First-principles data

the gas-phase reaction In(iPr)Cl2 → InHCl2 + propene was studied in r²SCAN-D4//PBE0-D3(BJ) (remark: not checked against measurements), where its activation enthalpy at 298 K (one step) equals 196.2 kJ/mol.
Within PBEsol, a substitutional vanadium dopant in fcc Rh (remark: this method missed its lab check) is found to have a relaxation volume of -0.9 Å³, a slope of the formation energy with tensile biaxial strain in the (111) plane of 25 meV/% and a slope of the formation energy with tensile strain under uniaxial stress along [100] of 6 meV/%.
Within HSE06, the Si interstitial in monoclinic As2Te3 is found to have a distance from the Si atom to its nearest neighbour, As (charge +4) of 2.34 Å and a distance from the Si atom to its nearest neighbour, As (charge +2) of 2.39 Å.
a rearranged form of fluorinated β-Ga2O3(010), with terminal F and bridging F, after replacing 2.9 O per nm² by 2 F each (1.37 nm^2 surface supercell) was studied in r²SCAN+rVV10 (remark: a rebuilt layer, which a real surface needn't reach), where its number of broken back bonds in the cell equals 2.
Within scalar-relativistic r²SCAN, the isolated neutral F–Br diatomic system (lowest electronic state identified) is found to have a highest occupied orbital energy (1 Å apart) of -5.16 eV, a highest occupied orbital energy (1.1 Å apart) of -5.47 eV, a highest occupied orbital energy (1.2 Å apart) of -5.83 eV, a highest occupied orbital energy (1.3 Å apart) of -6.23 eV, a highest occupied orbital energy (1.4 Å apart) of -6.61 eV and a highest occupied orbital energy (1.5 Å apart) of -6.97 eV.
Within CCSD(T)//PBE0-D3(BJ), the gas-phase reaction Al(CH3)3 → Al(CH3)2 + CH3 (remark: not checked against measurements) is found to have a reaction enthalpy at 298 K of 344.6 kJ/mol.
the gas-phase abstraction Ru(PhEt)(chd) + H → Ru(cyclo[C(CHCH3)CHCHCHCHCH])(chd) + H2 (PhEt: ethylbenzene, chd: 1,3-cyclohexadiene) was studied in transition-state theory with Eckart tunneling on PW6B95-D3(BJ)//ωB97X-D3(BJ) (remark: not checked against measurements), where its log10 of the rate constant in cm³ molecule⁻¹ s⁻¹ (100 °C, high-pressure limit) equals -13.1, its log10 of the rate constant in cm³ molecule⁻¹ s⁻¹ (200 °C, high-pressure limit) equals -12.7, its log10 of the rate constant in cm³ molecule⁻¹ s⁻¹ (300 °C, high-pressure limit) equals -12.3 and its log10 of the rate constant in cm³ molecule⁻¹ s⁻¹ (400 °C, high-pressure limit) equals -12.1.
Within HSE06 + Boltzmann transport with a constant mean free path, WAl4 [Cm] (r2SCAN structure, axes c < a < b) (remark: not checked against measurements) is found to have a transverse orbital magnetoresistance Δρ/ρ (averaged over three axes, with field times mean free path at 100 T nm) of 0.98 %, a transverse orbital magnetoresistance Δρ/ρ (averaged over three axes, with field times mean free path at 1000 T nm) of 35 %, a longitudinal orbital magnetoresistance Δρ/ρ (averaged over three axes, with field times mean free path at 100 T nm) of 0.26 % and a longitudinal orbital magnetoresistance Δρ/ρ (averaged over three axes, with field times mean free path at 1000 T nm) of 9.6 %.
Within LDA, vacancy-compensated Sr-doped Pca2₁ HfO2, Sr on 3.12% of cation sites and vacancies on 1.56% of O sites (film orientation (001), biaxial strain -3%, alloy model: one Hf31SrO63 SQS, domain state: single, tensor axes: 1 = long axis, 3 = P direction from the fluorite reference) (remark: not checked against measurements) is found to have a piezoelectric constant e31 of -0.51 C/m², a piezoelectric constant e32 of -1.69 C/m², a piezoelectric constant e15 of 0.08 C/m² and a piezoelectric constant e24 of 0.81 C/m².
Within HSE06 on r²SCAN+rVV10 geometries, h-BN-like Al0.67Sc0.33N with 8.33% B substitution on the cation sublattice, layers constrained to be planar (film constrained in plane to the (0001) net of the wurtzite phase, equibiaxial strain -1%, alloy modeled by one Al28Sc16B4N48 SQS) (remark: this method missed its lab check) is found to have a calculated band gap (counting any defect levels) of 2.84 eV.
Within PBE0-D3(BJ)//ωB97X-D3(BJ), the gas-phase abstraction Ru(CH2CHCHCH2)(PhEt) + CH3 → Ru(cyclo[C(CHCH3)CHCHCHCHCH])(CH2CHCHCH2) + CH4 (PhEt: ethylbenzene) (remark: the same calculation in ωB97M-V missed its lab check on activation energies) is found to have an activation enthalpy at 298 K (from separated reactants, doublet path) of 23.8 kJ/mol.
Within PBE0-D3(BJ)//ωB97X-D3(BJ), the gas-phase dissociative ionization e⁻ + Mo(NH2) → Mo⁺ + NH2 + 2 e⁻ (remark: not checked against measurements; a structure keeps a stray imaginary mode) is found to have a thermochemical threshold energy at 0 K of 9.83 eV.
Within PBE0-D3(BJ)//ωB97X-D3(BJ), the gas-phase reaction e + MoF4 → MoF3 + F⁺ + 2e (remark: not checked against measurements) is found to have a thermochemical threshold energy at 0 K of 21.87 eV.
N on O's site in amorphous In-Zn oxide (In:Zn = 1:3) (mean over sites) was studied in HISS (remark: a learned potential made the glass; not checked against measurements, and a related check on crystals missed), where its transition level below conduction band (+1/-1) equals 1.05 eV and its transition level above valence band (+1/-1) equals 1.90 eV.
Within ωB97M-V//ωB97X-D3(BJ), the gas-phase dissociation SiPh(OMe)2⁻ → SiPh(OMe)⁻ + OCH3 (remark: not checked against measurements) is found to have a dissociation energy at 0 K of 4.17 eV.
Within r²SCAN+rVV10, aniline adsorbed on bare NiSi(010), in the setting Pnma, whose b is the shortest axis (molecular adsorption, coverage 0.89 nm⁻²) (remark: the thin slab distorts; the surface is metastable, as it has a lower form) is found to have a net Bader charge on the adsorbate of -1.30 e and a work function change on adsorption of -1.12 eV.